Calculated properties

Rb3Ir2H9 [P63/mmc]; r2SCAN; Rb 4p orbital occupancy per atom: 6.0; occupied Rb 4p band centre relative to the VBM: -10.49 eV; Ir 5d orbital occupancy per atom: 8.1; occupied Ir 5d band centre relative to the VBM: -1.79 eV; H 1s orbital occupancy per atom: 1.2; occupied H 1s band centre relative to the VBM: -3.27 eV
Y2AuSn3 [Fmmm]; r2SCAN; Sn 5p orbital occupancy per atom: 3.0; barycentre of the filled part of the Sn 5p band referenced to the Fermi energy: -3.28 eV
Al10Si2O19 [Pm]; r2SCAN; Al 3p orbital occupancy per atom: 0.7; occupied Al 3p band centre relative to the VBM: -3.94 eV; Si 3p orbital occupancy per atom: 0.9; occupied Si 3p band centre relative to the VBM: -5.83 eV; O 2p orbital occupancy per atom: 5.2; occupied O 2p band centre relative to the VBM: -3.14 eV
Cs5P2I2 [Cmce]; r²SCAN+rVV10; Cs 5p orbital occupancy per atom: 6.0; occupied Cs 5p band centre relative to the VBM: -10.35 eV; P 3p orbital occupancy per atom: 4.2; occupied P 3p band centre relative to the VBM: -2.17 eV; I 5p orbital occupancy per atom: 5.7; occupied I 5p band centre relative to the VBM: -4.08 eV
Y2NiPtSi4 [Amm2]; r2SCAN; Si 3p orbital occupancy per atom: 2.9; barycentre of the filled part of the Si 3p band referenced to the Fermi energy: -3.97 eV
V4Ge2CN [P-3m1]; r2SCAN; C 2p orbital occupancy per atom: 3.3; barycentre of the filled part of the C 2p band referenced to the Fermi energy: -4.65 eV; N 2p orbital occupancy per atom: 4.1; barycentre of the filled part of the N 2p band referenced to the Fermi energy: -6.41 eV
Ba3Pd4Zn2 [C2/m]; r2SCAN; Ba 5p orbital occupancy per atom: 6.0; barycentre of the filled part of the Ba 5p band referenced to the Fermi energy: -13.84 eV; Pd 4d orbital occupancy per atom: 9.7; barycentre of the filled part of the Pd 4d band referenced to the Fermi energy: -2.67 eV; Zn 3d orbital occupancy per atom: 10; barycentre of the filled part of the Zn 3d band referenced to the Fermi energy: -7.23 eV
Er3Ag3Ga8 [Immm]; r2SCAN; Ga 4p orbital occupancy per atom: 2.3; barycentre of the filled part of the Ga 4p band referenced to the Fermi energy: -3.90 eV
Ba3CeZrS6 [R-3c]; r²SCAN+rVV10; Ba 5p orbital occupancy per atom: 6.0; occupied Ba 5p band centre relative to the VBM: -13.94 eV; Ce 5d orbital occupancy per atom: 2.0; Ce 4f orbital occupancy per atom: 1.2; occupied Ce 4f band centre relative to the VBM: -0.64 eV; Zr 4d orbital occupancy per atom: 2.7
Ba2Au6Ge [P-3m1]; r2SCAN; Ge 4p orbital occupancy per atom: 3.2; barycentre of the filled part of the Ge 4p band referenced to the Fermi energy: -3.13 eV
C5H16Cl2O9P2Zn [P-1]; r²SCAN+rVV10; P 3p orbital occupancy per atom: 1.3; occupied P 3p band centre relative to the VBM: -5.36 eV; O 2p orbital occupancy per atom: 5.0; occupied O 2p band centre relative to the VBM: -3.09 eV; Cl 3p orbital occupancy per atom: 5.1; occupied Cl 3p band centre relative to the VBM: -2.23 eV
AuTi4S8 [F-43m]; r2SCAN; Au 5d orbital occupancy per atom: 9.5; barycentre of the filled part of the Au 5d band referenced to the Fermi energy: -4.24 eV; Ti 3d orbital occupancy per atom: 2.6; barycentre of the filled part of the Ti 3d band referenced to the Fermi energy: -3.57 eV; S 3p orbital occupancy per atom: 4.6; barycentre of the filled part of the S 3p band referenced to the Fermi energy: -3.76 eV
Sr4MgRh3O12 [Im-3m]; r2SCAN; Rh 4d orbital occupancy per atom: 6.7; barycentre of the filled part of the Rh 4d band referenced to the Fermi energy: -4.63 eV; O 2p orbital occupancy per atom: 5.1; barycentre of the filled part of the O 2p band referenced to the Fermi energy: -3.33 eV
Li2CeSnCl8 [P-1]; r²SCAN+rVV10; Cl 3p orbital occupancy per atom: 5.4; occupied Cl 3p band centre relative to the VBM: -2.51 eV
Ba5Al5Pb [P-6m2]; r2SCAN; Ba 5p orbital occupancy per atom: 6.0; barycentre of the filled part of the Ba 5p band referenced to the Fermi energy: -14.08 eV; Al 3p orbital occupancy per atom: 2.6; barycentre of the filled part of the Al 3p band referenced to the Fermi energy: -2.14 eV; Pb 6s orbital occupancy per atom: 1.8; barycentre of the filled part of the Pb 6s band referenced to the Fermi energy: -7.68 eV
Cu6ZnGe [P-6m2]; r2SCAN; Ge 4p orbital occupancy per atom: 3.5; barycentre of the filled part of the Ge 4p band referenced to the Fermi energy: -4.46 eV
BaSr2Ag2Sn2 [R-3m]; r2SCAN; Ba 5p orbital occupancy per atom: 6.0; barycentre of the filled part of the Ba 5p band referenced to the Fermi energy: -14.14 eV; Ag 4d orbital occupancy per atom: 9.9; barycentre of the filled part of the Ag 4d band referenced to the Fermi energy: -4.77 eV; Sn 5s orbital occupancy per atom: 1.7; barycentre of the filled part of the Sn 5s band referenced to the Fermi energy: -7.13 eV
CaGeSi [P2/m]; r2SCAN; Ge 4s orbital occupancy per atom: 1.5; barycentre of the filled part of the Ge 4s band referenced to the Fermi energy: -9.07 eV; Ge 4p orbital occupancy per atom: 3.2; barycentre of the filled part of the Ge 4p band referenced to the Fermi energy: -3.35 eV; Si 3p orbital occupancy per atom: 3.1; barycentre of the filled part of the Si 3p band referenced to the Fermi energy: -3.40 eV
La2Rh4SbAs3 [P-4m2]; r2SCAN; Sb 5s orbital occupancy per atom: 1.5; barycentre of the filled part of the Sb 5s band referenced to the Fermi energy: -10.19 eV; Sb 5p orbital occupancy per atom: 3.1; barycentre of the filled part of the Sb 5p band referenced to the Fermi energy: -4.12 eV; As 4s orbital occupancy per atom: 1.6; barycentre of the filled part of the As 4s band referenced to the Fermi energy: -11.84 eV
InAlIrO6 [P-31c]; r2SCAN; In 5s orbital occupancy per atom: 0.5; occupied In 5s band centre relative to the VBM: -5.82 eV; In 5p orbital occupancy per atom: 0.7; occupied In 5p band centre relative to the VBM: -4.35 eV; Al 3p orbital occupancy per atom: 0.6; occupied Al 3p band centre relative to the VBM: -4.58 eV
SrPdZnGe2 [I-4m2]; r2SCAN; Pd 4d orbital occupancy per atom: 9.4; barycentre of the filled part of the Pd 4d band referenced to the Fermi energy: -3.20 eV; Zn 3d orbital occupancy per atom: 10; barycentre of the filled part of the Zn 3d band referenced to the Fermi energy: -7.56 eV; Ge 4s orbital occupancy per atom: 1.6; barycentre of the filled part of the Ge 4s band referenced to the Fermi energy: -8.73 eV
Cu2AgAu2Al2 [C2/m]; r2SCAN; Cu 3d orbital occupancy per atom: 9.7; barycentre of the filled part of the Cu 3d band referenced to the Fermi energy: -3.60 eV; Ag 4d orbital occupancy per atom: 9.8; barycentre of the filled part of the Ag 4d band referenced to the Fermi energy: -5.33 eV; Au 5d orbital occupancy per atom: 9.7; barycentre of the filled part of the Au 5d band referenced to the Fermi energy: -5.21 eV
Mn4FeCo10Si5 [R-3m]; r2SCAN; Si 3p orbital occupancy per atom: 3.2; barycentre of the filled part of the Si 3p band referenced to the Fermi energy: -4.84 eV
Y6RhP2S3 [C2/m]; r2SCAN; Y 4d orbital occupancy per atom: 2.0; Rh 4d orbital occupancy per atom: 8.5; barycentre of the filled part of the Rh 4d band referenced to the Fermi energy: -2.52 eV; P 3p orbital occupancy per atom: 4.0; barycentre of the filled part of the P 3p band referenced to the Fermi energy: -3.23 eV; S 3p orbital occupancy per atom: 4.7